Simulation summary

Within PBE+D3(BJ), Hg4SSe2Te (P3m1) is found to have a V/N of 30 Å3/atom.